formula & system & theory & shortest distance from the molecule's Cl to the surface's Ru [Å] & shortest distance from the molecule's Ta to the surface's Ru [Å] & precursor Ta height above the top non-hydrogen atom of the undisturbed layer [Å] & net Bader charge of the adsorbed molecule [e] \\
\hline
bare Ru(0001) surface & TaCl5 adsorbed on a full inhibitor layer of (dimethylamino)trimethylsilane (bound by SiMe3(NMe2) → SiC5H14N* + ½ H2; 1.9 per nm²), less one molecule per cell,, A = 1.57 nm² per cell & r2SCAN+rVV10 & 2.44 & 2.47 & -2.4 & -0.95 \\